Formula	Case	Method	Remark	Bader charge of the Ga atom [e]	Total Bader charge of the ligands [e]	Outward displacement of the Ga atom [Å]	Length of the Ga atom's shortest bond to the surface [Å]	Number of the Ga atom's remaining bonds to the surface
β-Ga2O3 (010), clean surface	top Ga atom (originally bonded to 3 O) carrying 3 Me2amd (the surface has 3 H on its O atoms; Me2amd = N,N'-dimethylacetamidinate), 1.37 nm^2 surface supercell	r2SCAN+rVV10	a state may be metastable; crowded by its periodic images; the surface is metastable, as it has a lower form	1.87	-1.59	1.75	1.85	2